First-principles data

Ta4Nb (space group I4/m), (001) surface, 6.6 Å film by HISS -> calculated bandgap energy 0.0 eV